Crystal & System & Functional & Remark & Result \\
\hline
amorphous In-Zn oxide (In:Zn = 1:2) & Zn atom (bonded to 4 O; 2.73 Å from the defect) at an O vacancy holding two H (charge +2; as one H on metal and a hydroxyl; the missing O was bonded to 1 In and 3 Zn; nearest metals Zn at 1.7 Å, In at 1.9 Å, Zn at 2.2 Å, Zn at 2.7 Å and In at 3.3 Å) & r2SCAN & such values missed their lab check; a learned potential made the glass; the sign means little, as η is near 1 & nuclear quadrupole coupling constant C_Q of ⁶⁷Zn 11.3 MHz; EFG asymmetry parameter η 0.90 \\
amorphous oxide of Ga and Zn in the atomic ratio 1:5 & Zn atom (neighbours O at 1.92, 1.95 and 1.96 Å; H at 1.57 Å; nearest metal Zn at 2.93 Å; 1.57 Å from the defect) at interstitial H (charge -1; as H on metal; nearest metals Zn at 1.6 Å, Zn at 1.7 Å, Zn at 2.8 Å, Zn at 3.1 Å and Zn at 3.2 Å) & r2SCAN & such values missed their lab check; a learned potential made the glass; usually not the lowest form at this charge; includes a lasting rearrangement of the glass & nuclear quadrupole coupling constant C_Q of ⁶⁷Zn -14.1 MHz; EFG asymmetry parameter η 0.39 \\
amorphous oxide of In and Zn in the atomic ratio 1:5 & Zn atom (bonded to 4 O; 3.77 Å from the defect) at an O vacancy with one H 2.2 Å away (charge -1; as H on metal; the missing O was bonded to 4 Zn; the metals nearest to the vacant site are Zn at 1.6 Å, Zn at 1.6 Å, Zn at 1.9 Å, Zn at 2.3 Å and Zn at 3.4 Å) & LAK on r2SCAN geometries & such values missed their lab check; a learned potential made the glass; it may ionize in a larger cell; metals trap two of the electrons, and in HSE06 such forms are almost never as stable as charge +1; the sign means little, as η is near 1 & nuclear quadrupole coupling constant C_Q of ⁶⁷Zn -24.9 MHz \\
amorphous oxide of Ga and Zn in the atomic ratio 1:2 & Zn atom (bonded to 4 O; 3.42 Å from the defect) at interstitial H (charge -1; as a hydroxyl; nearest metals Zn at 2.4 Å, Zn at 2.5 Å, Ga at 2.6 Å, Zn at 2.7 Å and Ga at 3.2 Å) & r2SCAN & such values missed their lab check; a learned potential made the glass; the structure isn't a minimum in HSE06; metals trap two of the electrons, and in HSE06 such forms are almost never as stable as charge +1; includes a lasting rearrangement of the glass & nuclear quadrupole coupling constant C_Q of ⁶⁷Zn 16.1 MHz; EFG asymmetry parameter η 0.72 \\